At the ωB97M-V/C-PCM//B3LYP-D4 level, the Si-N cleavage reaction in silicon nitride wet etching by aqueous OH⁻ (model cluster Si(NH2)(OH)2-NHSiH3) (3 additional explicit water molecules, 1 M etchant, associative mechanism) (remark: this method missed its lab check) shows a Gibbs free energy of association of the separated reactants into the reactant complex at 25 °C of -1.3 kJ/mol, a relative Gibbs energy of TS1 (Si-O formation, 25 °C, separated reactants taken as zero) of 44.9 kJ/mol, a free energy of intermediate 1 (adduct) at 25 °C with respect to the separated reactants of 16.3 kJ/mol, a relative free energy of the second transition structure (H transfer) at 25 °C, with the sum of the isolated reactants set to zero of 37.8 kJ/mol, a ΔG(IM2) relative to isolated reactants (adduct, T = 25 °C) of 8.0 kJ/mol and a Gibbs free energy change at 25 °C from the isolated reactants to the third transition state (transfer of hydrogen) of 13.0 kJ/mol. According to ωB97M-V/SMD//B3LYP-D4, the Si(SiH3)3-SiH3 + HO2⁻ reaction in water (Si–Si bond oxidation, silicon cluster model) (stepwise oxidative pathway, 1 M etchant, 3 added explicit waters) (remark: this method missed its lab check; a structure keeps a stray imaginary mode) has a Gibbs free energy of association of the separated reactants into the reactant complex at 25 °C of 22.6 kJ/mol. According to r²SCAN-D4/SMD//B3LYP-D4, aqueous-phase scission of the indium–arsenic bond in In(OH)2(H2O)-AsH2 (a molecular model for InAs) by the HF2⁻ ion (3 additional explicit waters, etchant concentration 1 mol/L, via initial coordination of the entering group to the metal) (remark: this method missed its lab check; includes the metal's uptake of water; the metal may hold too few waters) has a Gibbs free energy of association of the separated reactants into the reactant complex at 25 °C of -26.4 kJ/mol, a relative Gibbs energy of TS1 (In-F formation, 25 °C, separated reactants taken as zero) of -9.6 kJ/mol, a Gibbs free energy of the first intermediate (bond intact, new non-water ligand on the metal) relative to the separated reactants at 25 °C of -27.6 kJ/mol, a relative free energy of the second transition structure (H transfer) at 25 °C, with the sum of the isolated reactants set to zero of 45.4 kJ/mol, a second-intermediate free energy referenced to the free reactants (bond not yet broken, entering group other than water bonded to the metal, 25 °C) of 11.1 kJ/mol and a free energy of the In–F bond-forming transition state TS3 relative to the isolated reactants at 25 °C of 42.9 kJ/mol. At the ωB97M-V/C-PCM//B3LYP-D4 level, aqueous-phase Si–Si bond scission in the Si(SiH3)2(OH)-SiH3 cluster model of Si through acid hydrolysis by H3O⁺ (3 extra explicit H2O, [etchant] = 1 M, direct route, no adduct) (remark: this method missed its lab check; probably too high, as the hydronium must stay beside the bond) shows a Gibbs free energy of association of the separated reactants into the reactant complex at 25 °C of 31.0 kJ/mol, a free energy of activation (ΔG‡) measured from the separate reactants for Si-Si bond rupture accompanied by Si-O bond formation and 3 hydrogen transfers at 25 °C of 185.2 kJ/mol and a Gibbs free energy change from the separated reactants to the product complex at 25 °C of -42.8 kJ/mol. According to LC-ωPBE-D3(BJ)/SMD//B3LYP-D4, the aqueous Si(CH2SiH3)F2-CH2SiH3 + HF reaction (Si-C cleavage, SiC or SiCO cluster model) (3 additional explicit water molecules, 1 M etchant, associative mechanism) (remark: this method missed its lab check) has a Gibbs free energy of association of the separated reactants into the reactant complex at 25 °C of 33.6 kJ/mol, a ΔG_TS1 referenced to the separate reactants (Si–F bond making and H transfer, T = 25 °C) of 45.9 kJ/mol, a free energy ΔG of the reaction intermediate referenced to infinitely separated reactants (adduct, 25 °C) of 44.6 kJ/mol, a second transition-state free energy at 25 °C for silicon–carbon bond cleavage with 2 hydrogen transfers, referenced to infinitely separated reactants of 158.2 kJ/mol and a Gibbs free energy change from the separated reactants to the product complex at 25 °C of -40.4 kJ/mol. According to ωB97M-V/SMD//B3LYP-D4, the aqueous cleavage of the Si-Si bond of Si(OSiH3)3-SiH3 (a cluster model of silicon under its native oxide) by HF (3 further explicit waters, etchant at 1 mol/L, associative path) (remark: this method missed its lab check) has a Gibbs free energy of association of the separated reactants into the reactant complex at 25 °C of 36.9 kJ/mol, a G_rel of the 1st TS (Si–F formation with 2-fold H transfer, 25 °C, separated reactants as reference) of 59.9 kJ/mol, a free energy of intermediate 1 (adduct) at 25 °C with respect to the separated reactants of 54.7 kJ/mol, a Gibbs energy change from the separated reactants to transition state 2 (Si–Si bond scission) at 25 °C of 99.8 kJ/mol, a Gibbs energy of the 2nd intermediate with respect to the infinitely separated reactants at 25 °C (bond ruptured, new group attached to the centre) of 83.0 kJ/mol and a Gibbs free energy change at 25 °C from the isolated reactants to the third transition state (transfer of hydrogen) of 83.2 kJ/mol. According to PBE0-D3(BJ)/SMD//B3LYP-D4, the aqueous reaction Si(NH2)2(OH)-OSiH3 + H2O (Si-O bond cleavage, silicon oxynitride cluster model) (model with 3 extra explicit waters, reacting associatively in pure water) (remark: this method missed its lab check) has a Gibbs free energy of association of the separated reactants into the reactant complex at 25 °C of 5.7 kJ/mol, a G_rel of the 1st TS (Si–O formation with 2-fold H transfer, 25 °C, separated reactants as reference) of 52.6 kJ/mol, a free energy of intermediate 1 (adduct) at 25 °C with respect to the separated reactants of -12.2 kJ/mol, a relative free energy of the second transition structure (H transfer) at 25 °C, with the sum of the isolated reactants set to zero of 3.6 kJ/mol, a ΔG(IM2) relative to isolated reactants (adduct, T = 25 °C) of -2.3 kJ/mol and a Gibbs free energy of TS3 (Si–O bond formation with H transfer) relative to the separated reactants at 25 °C of 48.9 kJ/mol. According to PBE0-D3(BJ)/SMD//B3LYP-D4, the aqueous cleavage of the Si-O bond of Si(OSiH3)(OH)2-OSiH3 (a cluster model of SiO2) by HF2⁻ with NH4⁺ (3 further explicit waters, etchant at 1 mol/L, its parts already together, associative path) (remark: this method missed its lab check) has a Gibbs free energy of association of the separated reactants into the reactant complex at 25 °C of 9.2 kJ/mol, a relative Gibbs energy of TS1 (Si-F formation, 25 °C, separated reactants taken as zero) of 57.5 kJ/mol, a free energy of intermediate 1 (adduct) at 25 °C with respect to the separated reactants of 34.1 kJ/mol, a ΔG(IM2) relative to isolated reactants (adduct, T = 25 °C) of 43.5 kJ/mol and a Gibbs free energy change from the separated reactants to the product complex at 25 °C of 15.1 kJ/mol. According to ωB97M-V/C-PCM//B3LYP-D4, the aqueous cleavage of the Si-O bond of Si(OH)3-OAs(OH)2 (a cluster model of arsenic-doped oxide) by HF with H3O⁺ (3 further explicit waters, etchant at 1 mol/L, its parts already together, associative path) (remark: this method missed its lab check) has a Gibbs free energy of association of the separated reactants into the reactant complex at 25 °C of 12.7 kJ/mol, a ΔG_TS1 referenced to the separate reactants (Si–F bond making and H transfer, T = 25 °C) of 52.2 kJ/mol, a free energy of intermediate 1 (adduct) at 25 °C with respect to the separated reactants of 10.3 kJ/mol, a G(TS2, 2 H transfers) − G(separated reactants) at 25 °C of 50.4 kJ/mol, a ΔG(IM2) relative to isolated reactants (adduct, T = 25 °C) of 38.3 kJ/mol and a free energy of adduct intermediate IM3 with respect to the isolated reactants at 25 °C of 25.0 kJ/mol. According to ωB97M-V/C-PCM//B3LYP-D4, the aqueous cleavage of the Si-Cl bond of Si(OSiH3)3-Cl (a cluster model of SiO2 with leftover Cl) by acid hydrolysis with H3O⁺ (3 additional explicit water molecules, 1 M etchant, associative mechanism) (remark: this method missed its lab check; probably too high, as the hydronium must stay beside the bond) has a Gibbs free energy of association of the separated reactants into the reactant complex at 25 °C of 49.9 kJ/mol, a relative Gibbs energy of TS1 (Si-O formation, 25 °C, separated reactants taken as zero) of 85.8 kJ/mol, a free energy ΔG of the reaction intermediate referenced to infinitely separated reactants (adduct, 25 °C) of 88.4 kJ/mol, a Gibbs free energy ΔG at 25 °C of the second transition state, in which the Si–Cl bond breaks and H is transferred, referenced to infinitely separated reactants of 90.3 kJ/mol and a Gibbs free energy change from the separated reactants to the product complex at 25 °C of 61.6 kJ/mol. According to LC-ωPBE-D3(BJ)/SMD//B3LYP-D4, the aqueous cleavage of the Si-Si bond of Si(SiH3)2(OH)-SiH3 (a cluster model of silicon) by OH⁻ with N(CH3)4⁺ (3 further explicit waters, etchant at 1 mol/L, its parts already together, associative path) (remark: this method missed its lab check) has a Gibbs free energy of association of the separated reactants into the reactant complex at 25 °C of -17.1 kJ/mol, a relative Gibbs energy of TS1 (Si-O formation, 25 °C, separated reactants taken as zero) of 36.2 kJ/mol, a free energy of intermediate 1 (adduct) at 25 °C with respect to the separated reactants of 15.1 kJ/mol, a Gibbs energy change from the separated reactants to transition state 2 (Si–Si bond scission) at 25 °C of 31.5 kJ/mol, a Gibbs energy of the 2nd intermediate with respect to the infinitely separated reactants at 25 °C (bond ruptured, new group attached to the centre) of 10.4 kJ/mol and a Gibbs free energy change at 25 °C from the isolated reactants to the third transition state (transfer of hydrogen) of 9.8 kJ/mol. At the ωB97M-V/SMD//B3LYP-D4 level, the SiH(SiH3)F-SiH3 + HO2⁻ reaction in water (Si–Si bond oxidation, silicon cluster model) (stepwise oxidative pathway, 1 M etchant, 3 added explicit waters) (remark: this method missed its lab check) shows a Gibbs free energy of association of the separated reactants into the reactant complex at 25 °C of 10.3 kJ/mol, a free energy of intermediate 1 (adduct) at 25 °C with respect to the separated reactants of 9.9 kJ/mol, a Gibbs energy of the second transition state relative to the separated reactants (Si-O forms and Si-O breaks, 25 °C) of 15.5 kJ/mol, a Gibbs energy of the second intermediate relative to the separated reactants (with the bond whole, 25 °C) of 1.7 kJ/mol, a Gibbs energy of the third transition state relative to the separated reactants (Si-O forms and Si-O breaks, 25 °C) of 18.0 kJ/mol and a free energy of adduct intermediate IM3 with respect to the isolated reactants at 25 °C of -36.8 kJ/mol. According to DLPNO-CCSD(T)/CBS//B3LYP-D4 plus ωB97M-V/SMD solvation, the Si-O bond-breaking step for hydridosilsesquioxane (cluster model SiH2(OSiH3)-OSiH3) reacting with HF2⁻ in water (3 additional explicit water molecules, 1 M etchant, associative mechanism) (remark: this method missed its lab check) has a Gibbs free energy of association of the separated reactants into the reactant complex at 25 °C of 38.5 kJ/mol, a relative Gibbs energy of TS1 (Si-F formation, 25 °C, separated reactants taken as zero) of 49.6 kJ/mol, a free energy ΔG of the reaction intermediate referenced to infinitely separated reactants (adduct, 25 °C) of 39.2 kJ/mol, a Gibbs free energy ΔG at 25 °C of the second transition state, in which the Si–O bond breaks and H is transferred, referenced to infinitely separated reactants of 40.6 kJ/mol and a Gibbs free energy change from the separated reactants to the product complex at 25 °C of 8.8 kJ/mol. According to ωB97M-V/C-PCM//B3LYP-D4, the rupture of the Ge–H bond in GeH(GeH3)2-H (a cluster representing germanium) on reaction with OH⁻ in aqueous medium (6 extra explicit H2O, [etchant] = 1 M, direct route, no adduct) (remark: this method missed its lab check) has a Gibbs free energy of association of the separated reactants into the reactant complex at 25 °C of 49.0 kJ/mol, a ΔG of the intermediate vs. separated reactants (bond broken, new group bound to the center, 25 °C) of 115.1 kJ/mol, a relative free energy of the second transition structure (H transfer) at 25 °C, with the sum of the isolated reactants set to zero of 117.1 kJ/mol and a Gibbs free energy change from the separated reactants to the product complex at 25 °C of 25.6 kJ/mol. At the ωB97M-V/SMD//B3LYP-D4 level, aqueous W-O scission with HBr as the etching species (WO2(OH)-OWO2OH cluster for WO3) (1 M pre-complexed etchant, +3 explicit H2O, new metal-ligand bond forms first) (remark: this method missed its lab check; includes the metal's uptake of water; the metal may hold too few waters; forms with a further bridge, which can be much lower, were left out) shows a Gibbs free energy of association of the separated reactants into the reactant complex at 25 °C of -17.9 kJ/mol, a relative Gibbs energy of TS1 (W-Br formation, 25 °C, separated reactants taken as zero) of 25.4 kJ/mol, a ΔG of the intermediate vs. separated reactants (bond intact, new ligand other than H2O on the metal, 25 °C) of -20.1 kJ/mol, a Gibbs free energy of TS2 (W–O bond cleavage) relative to the separated reactants at 25 °C of 13.5 kJ/mol and a Gibbs free energy change from the separated reactants to the product complex at 25 °C of -7.2 kJ/mol. At the LC-ωPBE-D3(BJ)/SMD//B3LYP-D4 level, the aqueous cleavage of the Si-N bond of Si(NH2)3-N(CH3)2 (a cluster model of SiCN) by water (3 further explicit waters, in pure water, associative path) (remark: this method missed its lab check) shows a Gibbs free energy of association of the separated reactants into the reactant complex at 25 °C of 2.0 kJ/mol, a relative Gibbs energy of TS1 (Si-O formation, 25 °C, separated reactants taken as zero) of 50.9 kJ/mol, a free energy ΔG of the reaction intermediate referenced to infinitely separated reactants (adduct, 25 °C) of -12.3 kJ/mol, a Gibbs free energy of TS2 (Si–N bond cleavage) relative to the separated reactants at 25 °C of -7.6 kJ/mol and a Gibbs free energy change from the separated reactants to the product complex at 25 °C of -47.6 kJ/mol. At the LC-ωPBE-D3(BJ)/SMD//B3LYP-D4 level, acid hydrolysis of the Ta–O bond in the Ta2O5 cluster model TaO(OH)2-OTaO(OH)2 by aqueous H3O⁺ (explicit solvation by 3 extra waters, 1 molar etchant, hydrolytic mechanism) (remark: this method missed its lab check; includes the metal's uptake of water; the metal may hold too few waters; forms with a further bridge, which can be much lower, were left out) shows a Gibbs free energy of association of the separated reactants into the reactant complex at 25 °C of -78.8 kJ/mol, an activation free energy ΔG‡ for breaking the Ta-O bond at 25 °C (referenced to infinitely separated reactants) of -0.6 kJ/mol and a Gibbs free energy change from the separated reactants to the product complex at 25 °C of -9.6 kJ/mol. At the LC-ωPBE-D3(BJ)/SMD//B3LYP-D4 level, the water-induced splitting of the Si–N linkage of Si(NH2)2(OH)-NHSiH3 (a molecular model of silicon nitride) in aqueous media (model with 3 extra explicit waters, reacting associatively in pure water) (remark: this method missed its lab check) shows a Gibbs free energy of association of the separated reactants into the reactant complex at 25 °C of 20.0 kJ/mol, a relative Gibbs energy of TS1 (Si-O formation, 25 °C, separated reactants taken as zero) of 58.1 kJ/mol, a free energy of intermediate 1 (adduct) at 25 °C with respect to the separated reactants of 53.2 kJ/mol, a ΔG(IM2) relative to isolated reactants (adduct, T = 25 °C) of -6.0 kJ/mol, a Gibbs free energy change at 25 °C from the isolated reactants to the third transition state (transfer of hydrogen) of 25.8 kJ/mol and a free energy of adduct intermediate IM3 with respect to the isolated reactants at 25 °C of 24.7 kJ/mol. According to ωB97M-V/SMD//B3LYP-D4, the cleavage of the Si–N bond of the silicon nitride cluster model Si(NH2)F2-NH2 by HF in aqueous solution (3 additional explicit water molecules, 1 M etchant, associative mechanism) (remark: this method missed its lab check) has a Gibbs free energy of association of the separated reactants into the reactant complex at 25 °C of 28.8 kJ/mol, a ΔG_TS1 referenced to the separate reactants (Si–O bond making and H transfer, T = 25 °C) of 38.2 kJ/mol, a free energy of intermediate 1 (adduct) at 25 °C with respect to the separated reactants of 13.0 kJ/mol, a G(TS2, 2 H transfers) − G(separated reactants) at 25 °C of 22.4 kJ/mol, a ΔG(IM2) relative to isolated reactants (adduct, T = 25 °C) of -23.8 kJ/mol and a free energy of the third transition state (2 hydrogen transfers) relative to the isolated reactants at 25 °C of -11.8 kJ/mol. At the LC-ωPBE-D3(BJ)/SMD//B3LYP-D4 level, the oxidative reaction of H2O2 with the Si–H bond of Si(GeH3)(SiH3)2–H (a molecular model of SiGe) in aqueous medium (+3 explicit H2O, 1 M etchant, 1-step oxidation) (remark: this method missed its lab check) shows a Gibbs free energy of association of the separated reactants into the reactant complex at 25 °C of 30.3 kJ/mol, a G(TS) − G(separated reactants) at 25 °C for the step that forms Si–O and H–O, breaks Si–H and O–O and transfers 4 H of 204.3 kJ/mol and a Gibbs free energy change from the separated reactants to the product complex at 25 °C of -380.3 kJ/mol. At the ωB97M-V/SMD//B3LYP-D4 level, the breaking of the germanium-germanium bond in GeH2(GeH3)-GeH3 (a molecular model of germanium) by liquid water (microsolvated by 3 additional waters, in pure water, direct adduct-free channel) (remark: this method missed its lab check) shows a Gibbs free energy of association of the separated reactants into the reactant complex at 25 °C of 20.1 kJ/mol, a ΔG of the intermediate vs. separated reactants (bond broken, new group bound to the center, 25 °C) of 154.5 kJ/mol and a Gibbs free energy change from the separated reactants to the product complex at 25 °C of 36.3 kJ/mol. At the LC-ωPBE-D3(BJ)/SMD//B3LYP-D4 level, the aqueous cleavage of the Si-O bond of SiF3-OSi(CH3)3 (a cluster model of a silylated oxide or low-k film) by HF (3 further explicit waters, etchant at 1 mol/L, associative path) (remark: this method missed its lab check) shows a Gibbs free energy of association of the separated reactants into the reactant complex at 25 °C of 29.0 kJ/mol, a G_rel of the 1st TS (Si–F formation with 2-fold H transfer, 25 °C, separated reactants as reference) of 42.8 kJ/mol, a free energy of intermediate 1 (adduct) at 25 °C with respect to the separated reactants of 14.8 kJ/mol, a relative free energy ΔG of transition state 2 (Si–O bond making accompanied by 2 H transfers) at 25 °C with the separated reactants taken as zero of 37.4 kJ/mol, a ΔG(IM2) relative to isolated reactants (adduct, T = 25 °C) of 4.2 kJ/mol and a G_rel of the 3rd TS (Si–O bond scission with H transfer, T = 25 °C, zero at isolated reactants) of 45.6 kJ/mol. At the LC-ωPBE-D3(BJ)/SMD//B3LYP-D4 level, Ga(OH)2(H2O)–PH2 + H2O (aqueous Ga–P cleavage, GaP cluster model) (+6 explicit H2O, pure H2O, hydrolysis) (remark: this method missed its lab check; includes the metal's uptake of water; the metal may hold too few waters) shows a Gibbs free energy of association of the separated reactants into the reactant complex at 25 °C of -9.9 kJ/mol, a Gibbs energy of the first transition state relative to the separated reactants (2 H transfers, 25 °C) of 41.3 kJ/mol, a G(intermediate) − G(separated reactants) at 25 °C (bond intact, no new metal-bound group other than water) of 8.3 kJ/mol and a Gibbs free energy change from the separated reactants to the product complex at 25 °C of -19.4 kJ/mol. At the PBE0-D3(BJ)/SMD//B3LYP-D4 level, the aqueous cleavage of the Si-H bond of Si(SiH3)3-H (a cluster model of silicon) by two HF (extra explicit H2O: 3, etchant: 1 mol/L, preassociated, pathway: direct, no adduct) (remark: this method missed its lab check) shows a Gibbs free energy of association of the separated reactants into the reactant complex at 25 °C of 33.3 kJ/mol, a G(TS) − ΣG(isolated reactants) at 25 °C for Si–F formation and Si–H scission with transfer of 5 H of 101.0 kJ/mol and a Gibbs free energy change from the separated reactants to the product complex at 25 °C of 1.9 kJ/mol. At the ωB97M-V/SMD//B3LYP-D4 level, the aqueous cleavage of the B-N bond of B(NH2)(OH)-NHB(NH2)2 (a cluster model of boron nitride) by F⁻ (3 further explicit waters, etchant at 1 mol/L, associative path) (remark: this method missed its lab check) shows a Gibbs free energy of association of the separated reactants into the reactant complex at 25 °C of 32.6 kJ/mol, a relative Gibbs energy of TS1 (B-F formation, 25 °C, separated reactants taken as zero) of 79.6 kJ/mol, a free energy of intermediate 1 (adduct) at 25 °C with respect to the separated reactants of 69.4 kJ/mol, a relative free energy of the second transition structure (H transfer) at 25 °C, with the sum of the isolated reactants set to zero of 90.0 kJ/mol, a ΔG(IM2) relative to isolated reactants (adduct, T = 25 °C) of 85.9 kJ/mol and a free energy of the third transition state (B-N bond breaking) with respect to the isolated reactants at 25 °C of 93.7 kJ/mol. At the r²SCAN-D4/SMD//B3LYP-D4 level, aqueous-phase scission of the germanium–oxygen bond in GeH2(SiH3)-OH (a molecular model for SiGe) by the HF2⁻ ion (3 additional explicit water molecules, 1 M etchant, associative mechanism) (remark: this method missed its lab check) shows a Gibbs free energy of association of the separated reactants into the reactant complex at 25 °C of 14.3 kJ/mol, a free energy of intermediate 1 (adduct) at 25 °C with respect to the separated reactants of 35.1 kJ/mol, a G(TS2, 2 H transfers) − G(separated reactants) at 25 °C of 39.2 kJ/mol, a ΔG(IM2) relative to isolated reactants (adduct, T = 25 °C) of 18.9 kJ/mol and a Gibbs free energy change from the separated reactants to the product complex at 25 °C of 6.9 kJ/mol. At the DLPNO-CCSD(T)/CBS//B3LYP-D4 plus ωB97M-V/SMD solvation level, Si-H bond oxidation by ClO⁻ in water (Si cluster model SiH(SiH3)2-H) (stepwise oxidative pathway, 1 M etchant, 3 added explicit waters) (remark: this method missed its lab check) shows a Gibbs free energy of association of the separated reactants into the reactant complex at 25 °C of 43.9 kJ/mol, a relative Gibbs energy of TS1 (Si-O formation, 25 °C, separated reactants taken as zero) of 52.9 kJ/mol, a free energy ΔG of the reaction intermediate referenced to infinitely separated reactants (adduct, 25 °C) of 50.2 kJ/mol, a Gibbs energy of the second transition state relative to the separated reactants (H-O forms, Si-H breaks and O-Cl breaks, 25 °C) of 92.9 kJ/mol and a Gibbs free energy change from the separated reactants to the product complex at 25 °C of -362.2 kJ/mol. At the ωB97M-V/SMD//B3LYP-D4 level, the aqueous cleavage of the Al-O bond of AlF2(H2O)-OAl(OH)2(H2O) (a cluster model of Al2O3) by HCl (3 further explicit waters, etchant at 1 mol/L, its parts already together, a path on which the metal first binds the new group) (remark: this method missed its lab check; includes the metal's uptake of water; the metal may hold too few waters; forms with a further bridge, which can be much lower, were left out) shows a Gibbs free energy of association of the separated reactants into the reactant complex at 25 °C of -41.1 kJ/mol, a relative Gibbs energy of TS1 (Al-Cl formation, 25 °C, separated reactants taken as zero) of -13.0 kJ/mol, a ΔG of the intermediate vs. separated reactants (bond intact, new ligand other than H2O on the metal, 25 °C) of -33.6 kJ/mol, a Gibbs free energy of TS2 (Al–O bond cleavage) relative to the separated reactants at 25 °C of 3.5 kJ/mol and a Gibbs free energy change from the separated reactants to the product complex at 25 °C of -2.8 kJ/mol. According to r²SCAN-D4/SMD//B3LYP-D4, the aqueous cleavage of the Si-C bond of SiF3-CH3 (a cluster model of a low-k organosilicate) by acid hydrolysis with H3O⁺ (2 further explicit waters, etchant at 1 mol/L, associative path) (remark: this method missed its lab check; probably too high, as the hydronium must stay beside the bond) has a Gibbs free energy of association of the separated reactants into the reactant complex at 25 °C of 35.3 kJ/mol, a free energy ΔG of the reaction intermediate referenced to infinitely separated reactants (adduct, 25 °C) of 68.1 kJ/mol, a Gibbs energy of the second transition state relative to the separated reactants (Si-O forms, Si-C breaks and 2 H transfers, 25 °C) of 167.8 kJ/mol and a Gibbs free energy change from the separated reactants to the product complex at 25 °C of -26.2 kJ/mol. According to r²SCAN-D4/SMD//B3LYP-D4, the aqueous cleavage of the In-O bond of In(OH)2(H2O)-OZn(OH)(H2O)2 (a cluster model of an oxide of In, Ga, Zn or Sn, such as IGZO or ITO) by HF (3 further explicit waters, etchant at 1 mol/L, a path on which the metal first binds the new group) (remark: this method missed its lab check; includes the metal's uptake of water; the metal may hold too few waters; forms with a further bridge, which can be much lower, were left out) has a Gibbs free energy of association of the separated reactants into the reactant complex at 25 °C of -48.1 kJ/mol, a relative Gibbs energy of TS1 (In-F formation, 25 °C, separated reactants taken as zero) of -8.8 kJ/mol, a Gibbs free energy of the first intermediate (bond intact, new non-water ligand on the metal) relative to the separated reactants at 25 °C of -54.8 kJ/mol, a G(TS2, 2 H transfers) − G(separated reactants) at 25 °C of -28.7 kJ/mol, a second-intermediate free energy referenced to the free reactants (bond not yet broken, entering group other than water bonded to the metal, 25 °C) of -20.6 kJ/mol and a free energy of the third transition state (In-O bond breaking) with respect to the isolated reactants at 25 °C of -10.1 kJ/mol. At the ωB97M-V/C-PCM//B3LYP-D4 level, the aqueous cleavage of the Ge-H bond of GeH(GeH3)2-H (a cluster model of germanium) by water (no further explicit waters, etchant at 1 mol/L, direct path with no adduct) (remark: this method missed its lab check) shows a Gibbs free energy of association of the separated reactants into the reactant complex at 25 °C of 20.7 kJ/mol, a ΔG‡ vs. separated reactants (Ge–O formation, Ge–H cleavage, H transfer, 25 °C) of 212.8 kJ/mol and a Gibbs free energy change from the separated reactants to the product complex at 25 °C of 21.5 kJ/mol. According to LC-ωPBE-D3(BJ)/SMD//B3LYP-D4, aqueous-phase scission of the indium–nitrogen bond in InCl2(H2O)-NH2 (a molecular model for InN) by the OH⁻ ion (explicit solvation by 3 extra waters, 1 molar etchant, hydrolytic mechanism) (remark: this method missed its lab check; includes the metal's uptake of water; the metal may hold too few waters) has a Gibbs free energy of association of the separated reactants into the reactant complex at 25 °C of -34.9 kJ/mol, an activation free energy ΔG‡ for breaking the In-N bond at 25 °C (referenced to infinitely separated reactants) of 7.4 kJ/mol and a Gibbs free energy change from the separated reactants to the product complex at 25 °C of 1.4 kJ/mol.